Task: estimate the ωB97M-V/SMD//B3LYP-D4 result for the intermediate in the aqueous cleavage of the Si-N bond of Si(NH2)2(OH)-NH2 (a cluster model of silicon nitride) by H2PO4⁻ (3 further explicit waters, etchant at 1 mol/L, associative path; at this point: adduct).
Answer: Si-N Wiberg bond order (bond to the leaving group) 0.39, intrinsic atomic orbital charge on the central Si 1.76 e and intrinsic atomic orbital charge on the leaving N -0.77 e

Task: estimate the TASK on r2SCAN+rVV10 geometries result for hexagonal 2H-MoTe2 (P63/mmc) with Mo sites 4.17% occupied by Zr (5.4×10²⁰ dopants/cm³) (3D bulk layered phase, charge-neutral ordered dopants, undoped r2SCAN+rVV10 cell, mm2 dopant site, no spin-orbit) (remark: not checked against measurements; another form is close in energy, and other methods may prefer it).
Answer: shift on doping of the lowest level into which the valence band edge splits (minority spin) -0.291 eV, spectral weight of the lowest level into which the valence band edge splits (minority spin) 20 %, shift on doping of the second-lowest level into which the valence band edge splits (minority spin) -0.136 eV, spectral weight of the second-lowest level into which the valence band edge splits (minority spin) 7 %, shift on doping of the third-lowest level into which the valence band edge splits (minority spin) 0.047 eV and spectral weight of the third-lowest level into which the valence band edge splits (minority spin) 35 %

Task: estimate the HSE06 on r2SCAN geometries result for an O atom (neighbours Ga at 1.83 Å (which has 4 O), Ga at 1.95 Å (5 O), Zn at 2.14 Å (4 O), Zn at 2.37 Å (5 O); 2.97 Å from the defect) at an O vacancy (charge +2; the missing O was bonded to 2 Ga and 1 Zn; nearest metals Zn at 2.8 Å, Ga at 2.9 Å, Ga at 3.0 Å, Zn at 3.0 Å and Ga at 3.3 Å) in amorphous oxide of Ga and Zn in the atomic ratio 1:2 (remark: such values missed their lab check; a learned potential made the glass; includes a lasting rearrangement of the glass; the sign means little, as η is near 1).
Answer: quadrupole coupling C_Q of ¹⁷O -3.37 MHz and field-gradient asymmetry η 0.95

Task: estimate the HSE06 result for the Ta_Sn-V_Sn complex in rutile SnO2 (minimum-energy configuration at every charge state) (remark: the supercell may bias an open shell's anisotropy; not checked against measurements).
Answer: transition level above the valence band top at a hydrostatic volume change of -1.5% (-2/-3) 2.125 eV, transition level above the valence band top at a hydrostatic volume change of +1.5% (-2/-3) 2.076 eV, transition level above the valence band top at -2% biaxial strain in the (001) plane (-2/-3) 2.123 eV, transition level above the valence band top at +2% biaxial strain in the (001) plane (-2/-3) 2.088 eV, transition level above the valence band top at -1% strain under uniaxial stress along [100] in the most favourable orientation (-2/-3) 2.114 eV and transition level above the valence band top at +1% strain under uniaxial stress along [100] in the most favourable orientation (-2/-3) 2.109 eV

Task: estimate the r2SCAN+rVV10 result for the etch step (*C)3CH + Br(g) → (*C)3C• + HBr(g) (Br• taking H) on diamond(111) with H on all top C atoms, one apiece (0.88 nm² supercell) (remark: without the halogen atom's spin-orbit coupling).
Answer: zero-point correction to the reaction energy (from the separated reactants to the separated products) -0.18 eV

Task: estimate the HSE06 on r2SCAN+rVV10 geometries result for P21/c-phase HfO2 with 12.5% of cation sites Y, 6.25% of cation sites Ti and 3.12% of O sites vacant to compensate charge (fully relaxed, single Hf26Y4Ti2O62 SQS) (remark: not checked against measurements; the polar phase is strongly distorted).
Answer: energy relative to the polar Pca21 phase -47.1 meV per formula unit

Task: estimate the ωB97X-D3(BJ) result for the transition state of the gas-phase silylation Pt(CH3)2(cod) + Si2Cl6 → Pt(SiCl3)(CH3)(cod) + SiCl3CH3 (singlet path, step 2 of 2; cod: 1,5-cyclooctadiene).
Answer: Si-C distance (bond that the reaction forms) 1.99 Å and Si-C Mayer bond order (bond that the reaction forms) 0.88

Q: What does transition-state theory on HSE06-D3(BJ)//r2SCAN+rVV10 with a ωB97M-V cluster correction give for the etch step (*Ge)SiH3 + HF(g) → *GeH + SiH3F(g) (HF breaking the last Si-Ge back bond) on hydrogen-terminated germanium (111) with one Ge-H bond per top-layer atom (cell area 1.25 nm²) (remark: r2SCAN+rVV10 missed its lab check on barriers)?
A: The log10 of the rate of crossing the barrier in s⁻¹ (from the gas at 1 Torr, per free site, 25 °C) is -21.7, the log10 of the rate of crossing the barrier in s⁻¹ (from the gas at 1 Torr, per free site, 250 °C) is -11.3, the log10 of the rate of crossing the barrier in s⁻¹ (from the gas at 1 Torr, per free site, 600 °C) is -5.7 and the log10 of the rate constant of crossing the barrier in s⁻¹ (from the adsorbed state, 25 °C) is -13.9.

Q: What does r2SCAN-D4//ωB97X-D3(BJ) give for the gas-phase reaction WCl5 + Si(OH)(NH2)3 → W(OSi(NH2)3)Cl4 + HCl (second reactant: a molecular model of a silanol on nitride; surface modeled: silicon nitride) (remark: not checked against measurements; the new group bends back onto the metal, which a surface may not allow; strong spin-orbit coupling is left out)?
A: The reaction enthalpy at 298 K is -103.0 kJ/mol.

Task: estimate the ωB97M-V//PBE0-D3(BJ) result for the gas-phase reaction Zr(NiPr2)(OMe)3 → Zr(NHiPr)(OMe)3 + propene (remark: not checked against measurements).
Answer: Gibbs energy of reaction at 298 K and 1 bar 12 kJ/mol and Gibbs energy of reaction at 500 K and 1 bar -28 kJ/mol

Q: What does PBEsol give for monolayer SnGeSSe in the SnS structure (Ge, Se above, Sn, S below) (in a form that is relaxed from a start with the two planes slid opposite ways, and the metals close together between the chalcogens, on the polar form's lattice) (remark: not checked against measurements)?
A: The energy relative to the polar form is 256.08 meV per 4-atom cell.

Q: What does r2SCAN + transition-state theory give for interstitial H in amorphous Ga-Zn oxide (Ga:Zn = 2:1) (168-atom sample no. 7) (remark: a learned potential made the glass; the activation energy is too high, to judge by measurements)?
A: The log10 of the defect's diffusivity in cm²/s (at 100 °C, Fermi level at the conduction band minimum, with trapping at charge -1) is -15.2, the log10 of the defect's diffusivity in cm²/s (at 200 °C, Fermi level at the conduction band minimum, with trapping at charge -1) is -12.6 and the log10 of the defect's diffusivity in cm²/s (at 300 °C, Fermi level at the conduction band minimum, with trapping at charge -1) is -10.9.

Q: What does RPBE//r2SCAN+rVV10 give for the reaction H* + H* → H2(g) (recombinative desorption) at the two atoms of the upper terrace's last dimer (Si-H and Ge-H) on stepped Si(001)-2x1:H surface, SB steps, rebonded edge structure (4.73 nm² supercell) (remark: r2SCAN+rVV10 missed its lab check on barriers)?
A: The activation barrier is 2.01 eV and the reverse barrier (from the adsorbed products) is 0.63 eV.

Q: What does BEEF-vdW on rev-vdW-DF2 geometries give for an ordered monolayer of the alcohol C18H38O (R-OH → RO* + H*, R = octadecyl, H* on a surface anion) on bare rutile GeO2(110) (2.8 molecules per nm², 1 per cell) (remark: this kind of calculation missed its lab check; sensitive to the slab's thickness; such changes were mostly too negative)?
A: The change in work function on coating (the step in the vacuum level, with no band bending) is -1.42 eV.

Q: What does r2SCAN give for an O atom (bonded to 1 In and 3 Zn; 3.71 Å from the defect) at an O vacancy holding one H (charge -1; as H on metal; the missing O was bonded to 1 In, 1 Ga and 1 Zn; nearest metals Ga at 1.8 Å, Zn at 2.5 Å, In at 2.6 Å, Zn at 3.0 Å and In at 3.5 Å) in amorphous indium gallium zinc oxide with an atomic ratio of In:Ga:Zn = 4:2:3 (remark: not checked against measurements; a learned potential made the glass; it may ionize in a larger cell; metals trap two of the electrons, and in HSE06 such forms are almost never as stable as charge +1; without the cell's charged background, about 0.2 eV higher per unit of positive charge; with the core hole its sign may differ)?
A: The initial-state O 1s binding-energy shift (relative to its element's mean in the defect-free film) is 0.01 eV and the initial-state O 1s binding-energy shift (relative to the same atom without the defect) is 0.04 eV.

Task: estimate the r2SCAN result for a Zn atom (bonded to 4 O; 3.72 Å from the defect) (the lower in coupling of 2 such) at an O vacancy (charge +2; the missing O was bonded to 2 In and 2 Zn; nearest metals In at 2.3 Å, In at 2.6 Å, Zn at 2.7 Å, Zn at 3.0 Å and Zn at 3.1 Å) in amorphous indium gallium zinc oxide with an atomic ratio of In:Ga:Zn = 2:1:3 (remark: such values missed their lab check; a learned potential made the glass).
Answer: quadrupole coupling C_Q of ⁶⁷Zn -23.5 MHz and field-gradient asymmetry η 0.34

Q: What does HISS + one-dimensional multiphonon theory with HSE06 coupling give for F on N's site next to Mn on Ga's site in wurtzite GaN (space group P63mc) (net spin 4 μB at charge 0 and 5 μB at charge -1) (remark: one charge is never the lowest (negative U); may be a broken-symmetry spin state; it has rearranged away from the named sites; such values missed their lab check badly, and real capture can be far faster)?
A: The direct multiphonon capture cross-section at 300 K (electron capture at charge 0) is 2.1e-14 cm².

Task: estimate the PBEsol ΔSCF on r2SCAN+rVV10 geometries result for a C atom (in C3H7O2V; bonded to 3 H and C; one of 2 alike) of the adsorbed product of the step O-H* + O-VO(OiPr)2* → (O)2VO(OiPr)* + iPrOH (earlier: VO(OiPr)3 binds at O-H and loses OiPr as iPrOH) on a-SiO2 (4.1 OH/nm²) (adsorption density 0.69 nm⁻²) (remark: its lab check passed, but had no case like this; one small patch, and a learned potential made the glass; the surface is metastable, as it has a lower form; the product may have lower forms).
Answer: core-level C 1s binding energy (from the vacuum level of the adsorbate-free surface, calibrated to one measured line) 290.43 eV

Task: estimate the RPBE//r2SCAN+rVV10 result for initially bare W(100), after adsorbing 1.3 F per nm² (0.80 nm² cell) (remark: r2SCAN+rVV10 missed its lab check on level shifts; r2SCAN+rVV10's magnetism here may be an artefact).
Answer: work function 4.37 eV and change in work function from the unmodified surface 0.20 eV

Task: estimate the LAK on r2SCAN geometries result for a Zn atom (bonded to 5 O; to 4 O without the defect; 3.26 Å from the defect) at interstitial H (charge -1; as H on metal; nearest metals In at 1.8 Å, In at 2.3 Å, Ga at 2.4 Å, Ga at 2.7 Å and Ga at 3.1 Å) in amorphous In-Ga-Zn oxide (In:Ga:Zn = 1:3:2) (remark: such values missed their lab check; a learned potential made the glass; usually not the lowest form at this charge; includes a lasting rearrangement of the glass).
Answer: quadrupole coupling C_Q of ⁶⁷Zn 37.5 MHz

Q: What does BEEF-vdW + harmonic transition-state theory on rescaled rev-vdW-DF2 geometries and vibrations give for inward diffusion of S at the stepped Ru(10-15) surface (1.0 S atoms/nm², from its most stable site on the surface to that up to 2.15 Å deep) (remark: not checked against measurements; the saddle leads to a state with a displaced host atom)?
A: The log10 of the rate constant in s⁻¹ (200 °C) is -36.2, the log10 of the rate constant in s⁻¹ (300 °C) is -27.8 and the log10 of the rate constant in s⁻¹ (400 °C) is -21.8.

Task: estimate the ωB97M-V/SMD//B3LYP-D4 result for the cleavage by aqueous HF of the Hf–N bond in a HfF3-NH2 cluster modeling the oxidized surface of hafnium nitride (3 additional explicit H₂O, etchant at 1 mol L⁻¹, path starting with binding of the new group at the metal center) (remark: this method missed its lab check; the metal has fewer neighbors than in many solids, so may react far more easily than its film; the metal may hold too few waters; ωB97M-V's barriers on metals are below measured ones).
Answer: Gibbs energy barrier at 25 °C (largest rise from the reactants or any minimum reached first) 43.2 kJ/mol and log10 of the Eyring rate per bond in s⁻¹ (25 °C, 1 mol/L of etchant) 5.2

Q: What does optB88-vdW//rev-vdW-DF2 give for the reaction SiCl2N(C(CH3)(NCH3))(CH3)* → SiClN(C(CH3)(NCH3))(CH3)* + Cl* on Ni/Si-terminated NiSi(010) (axes b < a < c) (remark: not checked against measurements)?
A: The reaction energy (each species adsorbed separately) is -0.33 eV.

Q: What does transition-state theory on r2SCAN+rVV10 give for the reaction H(g) + CH3* → CH4(g) (abstraction by a radical) at a surface Si atom on 4H-SiC(11-20) with H on all other sites (H* on an C next to the site, 1.07 nm² cell) (remark: this method missed its lab check on barriers)?
A: The log10 of the rate of crossing the barrier in s⁻¹ (from the gas at 1 Torr, per free site, 1100 °C) is 2.4, the log10 of the rate of crossing the barrier in s⁻¹ (from the gas at 1 Torr, per free site, 1350 °C) is 2.9 and the log10 of the rate of crossing the barrier in s⁻¹ (from the gas at 1 Torr, per free site, 1600 °C) is 3.2.

Q: What does PBEsol + non-self-consistent spin-orbit coupling on rescaled r2SCAN geometries give for a freestanding 2.91 nm (110) film of OsSi (space group No. 221) (14-layer slab at 300 K, current in the [1-10] direction) (remark: not checked against measurements)?
A: The ballistic conductance per width (Fermi level shifted by -0.2 eV) is 15.9 G₀/nm, the ballistic conductance per width (Fermi level shifted by -0.1 eV) is 13.3 G₀/nm, the ballistic conductance per width (Fermi level shifted by +0.1 eV) is 10.3 G₀/nm and the ballistic conductance per width (Fermi level shifted by +0.2 eV) is 10.7 G₀/nm.

Task: estimate the r2SCAN result for the Zn_Ga-V_Ga complex in zinc-blende GaAs (space group No. 216) (μ_tot(q = -2) = 0 μB, μ_tot(q = -3) = 1 μB) (remark: the same atoms are lower as another defect; the spin is unsure; the pair isn't bound at some charges; such energies were too low in their lab check).
Answer: vertical emission energy if radiative (electron capture at charge -2) 0.44 eV, vertical photoionization energy (electron release from charge -3) 0.54 eV, vertical emission energy if radiative (hole capture at charge -3) 0.42 eV and vertical photoionization energy (hole release from charge -2) 0.52 eV

Task: estimate the r2SCAN molecular dynamics result for a lattice O atom given an initial recoil energy in ZnGaInO4 (layered, Ga/Zn-ordered, axes b < a < c, PKA bonded to 1 Ga and 3 In, 182-atom supercell, 0 K, recoil ~3° off [-100], 28° from the closest bond direction, impact parameter 1.1 Å to the In atom 2.0 Å ahead) (remark: this method missed its lab check in oxides; may be off, as a trajectory didn't conserve energy well; may depend on the k-points and the cell's size; from the kinematics of one head-on collision with a free atom).
Answer: minimum H ion energy to give the threshold recoil (for any lasting damage) 96.8 eV, minimum He ion energy to give the threshold recoil (for any lasting damage) 33.7 eV, minimum B ion energy to give the threshold recoil (for any lasting damage) 22.4 eV, minimum F ion energy to give the threshold recoil (for any lasting damage) 21.8 eV, minimum Ar ion energy to give the threshold recoil (for any lasting damage) 26.4 eV and minimum As ion energy to give the threshold recoil (for any lasting damage) 37.2 eV

Task: estimate the RPBE-D3(0) on r2SCAN+rVV10 geometries result for one Si atom on free-standing monolayer h-BN with a four-atom hole (one B and its three neighbours) (remark: r2SCAN+rVV10 missed the one such barrier measured; bonds of the sheet break open; partly strain, at r2SCAN+rVV10's lattice constant).
Answer: energy relative to the free atom (at the transition state for passing through) -0.89 eV and energy relative to an adatom on the pristine sheet (at the transition state for passing through) -0.23 eV

Task: estimate the r2SCAN+rVV10//rev-vdW-DF2 result for the reaction CNH* → CN* + H* on Al-terminated Ni2Al3(10-11) (remark: the same calculation in rev-vdW-DF2 missed its lab check).
Answer: activation barrier from the adsorbed reactant 1.74 eV

Q: What does HSE06 give for Ag on Ta's site in Ta3N5 (space group Cmcm) (on the 8f site with 6 N neighbours at a mean 2.09 Å) (remark: a charge may not be stable; a further charge may be stable)?
A: The highest stable charge is 4 e.

Q: What does r2SCAN give for an O atom (bonded to 1 In and 2 Ga; 2.68 Å from the defect) at an O vacancy holding two H (charge 0; as two H on metals; the missing O was bonded to 2 In and 2 Ga; nearest metals Ga at 1.6 Å, Ga at 1.9 Å, In at 2.9 Å, In at 3.4 Å and In at 3.5 Å) in amorphous indium gallium zinc oxide with an atomic ratio of In:Ga:Zn = 3:2:1 (remark: such values missed their lab check; a learned potential made the glass; includes a lasting rearrangement of the glass)?
A: The quadrupole coupling C_Q of ¹⁷O is 4.48 MHz and the field-gradient asymmetry η is 0.67.

Q: What does r2SCAN give for interstitial C near the interface of Al2O3 on 4H-SiC(0001) (0.6 Å into the amorphous Al2O3 from interface 2, the C face, (000-1), of 4H-SiC against Al2O3, bonded to 1 C + 1 O at charge +2, bonded to 1 Al + 1 C + 1 O at charge -4) (remark: one site in one model; a metastable level in HSE06; includes a wider rearrangement of the stack; not converged with the cell's size; the same calculation in HSE06 missed its lab check)?
A: The transition level above valence band of 4H-SiC (-1/-2) is 0.76 eV, the transition level above valence band of 4H-SiC (-2/-3) is 1.43 eV and the transition level above valence band of 4H-SiC (-3/-4) is 1.14 eV.